| Formula | Symmetry | System | Method | Total spin moment m_s of the cell [Bohr magnetons] | Largest local spin magnetic moment μ_spin [Bohr magnetons] |
|---|---|---|---|---|---|
| Ba4Ta2O9 | P63/m | Ge substituting for Ta, 1 in 4 | r2SCAN+D3(BJ) | 1 | 0.230 |